With a mean-field microkinetic model on optB88-vdW//rev-vdW-DF2 (worse than guessing on published processes), we obtain for thermal atomic layer deposition of iridium on Ir(111) with Ir(EtCp)(CO)₂ as precursor, O3 as first co-reactant and H2 as second co-reactant (doses: 10 Pa for 2 s then 100 Pa for 10 s then 100 Pa for 10 s, with 5 s purges) (remark: this model missed its lab check; the precursor already loosens a ligand as it lands; the model has no sink for the precursor's carbon, so any that stays limits growth; self-limited growth, with solid C favoured; growth that counts as self-limited may still rise with the dose) a net Ir deposition per ALD cycle at 200 °C of 4.8 atoms/nm².
Calculations on IrSi growth on Si-terminated IrSi(011) (unit cell with b < a < c) by thermal ALD with sequential pulses of Ir(acac)3 and SiH3Cl (doses: 10 Pa for 2 s then 100 Pa for 10 s, with 5 s purges, acac: acetylacetonate) with a mean-field microkinetic model on r²SCAN+rVV10//rev-vdW-DF2 (worse than guessing on published processes) (remark: this model missed its lab check; growth from the precursor alone may be false; the model has no sink for the precursor's carbon, so any that stays limits growth; some by-products' volatility is assumed; no growth of IrSi, with solid SiO2 favoured; that may be false, as this functional puts deposition too far uphill; not yet steady) yield a net Ir deposition per ALD cycle at 100 °C of 0.00 atoms/nm², a net Si deposition per ALD cycle at 100 °C of 0.00 atoms/nm², a net Ir deposition per ALD cycle at 200 °C of 0.0055 atoms/nm² and a net Si deposition per ALD cycle at 200 °C of 0.0092 atoms/nm².